Calculated properties

When a Cl atom (bonded to 2 Ta of the surface) of reacted SiCl2 (split into ClSi (on N and Ta) and Cl (on Ta)) on uncovered, distorted (100) face of TaN in its cubic phase (adsorption density 0.65 nm⁻²) is calculated with RPBE ΔSCF on r²SCAN+rVV10 geometries (remark: its lab check passed, but had no case like this; the thin slab distorts; the surface is metastable, as it has a lower form; includes a rearrangement of the slab; the slab is probably too thin, so it may be 0.4 eV off; other products may be lower), the Cl 2p3/2 binding energy (referenced to the Fermi level, calibrated to one measured line) is 199.11 eV.
When the reaction Ge-H* + SiH3(NiPr2) → Ge-NiPr2* + SiH4 (ligand's swap with surface hydrogen) on Ge(100)-(2×1), with one H on each dimer atom (1.28 nm² cell) is calculated with transition-state theory on ωB97M-V//r²SCAN+rVV10 (remark: not checked against measurements), the log10 of the rate coefficient in s⁻¹ for crossing the barrier out of the adsorbed state at 100 °C is -12.2, the log10 of the rate coefficient in s⁻¹ for crossing the barrier out of the adsorbed state at 200 °C is -7.1, the log10 of the rate coefficient in s⁻¹ for crossing the barrier out of the adsorbed state at 300 °C is -3.7 and the log10 of the rate coefficient in s⁻¹ for crossing the barrier out of the adsorbed state at 400 °C is -1.4.
When Y replacing Hf neighboring Mg replacing Hf in HZO (HfZrO4) (Pc) (polar orthorhombic phase, Hf and Zr in alternate (001) planes, charge 0, spin 1/2, about C1 symmetry, nucleus: Zr with 7 O at 2.06 to 2.27 Å, 2.1 Å from the atom with the most spin) is calculated with DD-PBE0 on HSE06 geometries (remark: a lower, rearranged state exists; the isotropic part lacks core polarization), the anisotropic component (A∥ − A_iso)/2 of the ⁹¹Zr hyperfine tensor is -0.61 MHz.
When the band of the Ge-Si stretch of SiH2 bonded to Cl and Ge (one mode per cell) at the reacting site after the step SiH2Cl2(g) → SiH2Cl* + Cl* (at neighbouring atoms of two dimers in one row (bare Ge and bare Ge)) on otherwise H-terminated Si(001)-2×1 (computational cell 2.4 nm² in area) is calculated with r²SCAN+rVV10 (remark: not checked against measurements; the product may have lower forms), the out-of-plane IR intensity per cell is 0.1 km/mol.